{"compound": "hexagonal SrPd3CuB", "space_group": "P6/mmm, hexagonal", "system": "neutral V_B, 36-atom cell, from the pure elements", "method": "GGA-PBEsol", "defect formation enthalpy ΔHf [eV]": 0.93}
{"compound": "rhombohedral MoSiC2", "space_group": "R3m, rhombohedral", "system": "neutral V_Si, 28-atom cell, from the pure elements", "method": "r²SCAN", "defect formation enthalpy ΔHf [eV]": 3.46}
{"compound": "ferroelectric RbH2PO4", "space_group": "Fdd2", "system": "neutral H vacancy, 32-atom cell, from the pure elements", "method": "MACE-MPA-0 (machine-learned potential)", "defect formation enthalpy ΔHf [eV]": 2.13}
{"compound": "monoclinic CsC2O2", "space_group": "C2/m, monoclinic", "system": "neutral Cs_i, 40-atom cell, from the pure elements", "method": "r²SCAN", "defect formation enthalpy ΔHf [eV]": 1.07}
{"compound": "tetragonal Ti5TaIr2", "space_group": "P-4m2, tetragonal", "system": "neutral V_Ti (site 2 of 2), 32-atom cell, from the pure elements", "method": "vdW-DF-cx", "remark": "doubtful: it includes the strain energy of another functional's geometry", "defect formation enthalpy ΔHf [eV]": 3.05}
{"compound": "tetragonal FeCoNi4S8", "space_group": "I-4m2, tetragonal", "system": "neutral Co_i, 28-atom cell, from the pure elements", "method": "DFT-LDA", "remark": "doubtful: it includes the strain energy of another functional's geometry", "defect formation enthalpy ΔHf [eV]": -0.44}
{"compound": "Fe6Ga2B", "space_group": "P31m", "system": "neutral Fe-on-Ga antisite, 27-atom cell, from the pure elements", "method": "optB88-vdW", "remark": "doubtful: it includes the strain energy of another functional's geometry", "defect formation enthalpy ΔHf [eV]": 0.91}
{"compound": "tetragonal LaCoAs2", "space_group": "I4/mmm, tetragonal", "system": "neutral V_Co, 32-atom cell, from the pure elements", "method": "GGA-PBEsol", "remark": "doubtful: it relaxed to a cell whose proportions differ from the given one's by over 8%", "defect formation enthalpy ΔHf [eV]": 0.70}
{"compound": "tetragonal Y2IrRh", "space_group": "P4/mmm, tetragonal", "system": "neutral Ir_Rh, 32-atom cell, from the pure elements", "method": "MACE-MPA-0 (machine-learned potential)", "defect formation enthalpy ΔHf [eV]": 0.15}
{"compound": "SrHfP2", "space_group": "R3m", "system": "neutral Li interstitial, 28-atom cell, from the pure elements", "method": "MACE-MPA-0 (machine-learned potential)", "defect formation enthalpy ΔHf [eV]": -0.47}
{"compound": "pyrite-type PdN2", "system": "neutral V_Pd, 48-atom cell, Pd-rich", "method": "DFT-LDA", "remark": "doubtful: it includes the strain energy of another functional's geometry", "defect formation enthalpy ΔHf [eV]": 0.26}
{"compound": "SnGe", "space_group": "P3m1", "system": "neutral Sn interstitial, 36-atom cell, Ge-rich", "method": "GGA-PBEsol", "remark": "doubtful: the cell, or its vacuum, may be too small for this result", "defect formation enthalpy ΔHf [eV]": 1.02}
{"compound": "hexagonal CaYNi2As2", "space_group": "P6_3/mmc, hexagonal", "system": "neutral V_Y, 36-atom cell, from the pure elements", "method": "GGA-PBEsol", "defect formation enthalpy ΔHf [eV]": 4.84}
{"compound": "tetragonal TiWCo3Al3", "space_group": "P-4m2, tetragonal", "system": "neutral V_Co (next to 4 Al, 4 Co and 4 W), 32-atom cell, from the pure elements", "method": "GGA-PBEsol", "remark": "doubtful", "defect formation enthalpy ΔHf [eV]": 2.05}
{"compound": "CuGe2P3", "space_group": "Cc", "system": "neutral Ge-on-P antisite (site 2 of 3), 36-atom cell, from the pure elements", "method": "GGA-PBEsol", "defect formation enthalpy ΔHf [eV]": 0.51}
{"compound": "Ge7S3Se4", "space_group": "Cm", "system": "neutral Ge vacancy (site 5 of 7), 42-atom cell, from the pure elements", "method": "HSE", "remark": "doubtful: it includes the strain energy of another functional's geometry", "defect formation enthalpy ΔHf [eV]": -0.19}
{"compound": "tetragonal La2Cu3AuAs4", "space_group": "P-4m2, tetragonal", "system": "neutral As_Cu (4-fold site), 40-atom cell, from the pure elements", "method": "PET-OMAD-S (machine-learned potential)", "defect formation enthalpy ΔHf [eV]": 1.43}
{"compound": "hexagonal Sr3Ca3As4P2", "space_group": "P-62m, hexagonal", "system": "neutral P_As, 36-atom cell, from the pure elements", "method": "r²SCAN", "defect formation enthalpy ΔHf [eV]": 0.06}
{"compound": "tetragonal Sc3Pd12Sb", "space_group": "P4/mmm, tetragonal", "system": "neutral V_Pd (site 2 of 5), 32-atom cell, from the pure elements", "method": "GGA-PBEsol", "defect formation enthalpy ΔHf [eV]": 1.03}
{"compound": "monoclinic SbP5", "space_group": "Cm, monoclinic", "system": "neutral V_P (site 2 of 5), 60-atom cell, Sb-rich", "method": "DFT-LDA", "remark": "doubtful: it includes the strain energy of another functional's geometry", "defect formation enthalpy ΔHf [eV]": 1.32}
{"compound": "K2CrOF5", "space_group": "C2/c", "system": "neutral K vacancy, 36-atom cell, from the pure elements", "method": "r²SCAN", "defect formation enthalpy ΔHf [eV]": 6.02}
{"compound": "trigonal Zr2O", "space_group": "P-31m, trigonal", "system": "neutral V_O (site 2 of 2), 27-atom cell, Zr-rich", "method": "r²SCAN", "defect formation enthalpy ΔHf [eV]": -0.17}
{"compound": "monoclinic In8N7As", "space_group": "Pm, monoclinic", "system": "neutral V_In (site 5 of 8), 32-atom cell, from the pure elements", "method": "GGA-PBEsol", "remark": "doubtful: the cell, or its vacuum, may be too small for this result", "defect formation enthalpy ΔHf [eV]": 4.35}
{"compound": "Y6ZrO12", "space_group": "R-3", "system": "neutral O interstitial, 38-atom cell, from the pure elements", "method": "r²SCAN+D3(BJ)", "remark": "doubtful: it includes the strain energy of another functional's geometry", "defect formation enthalpy ΔHf [eV]": 0.39}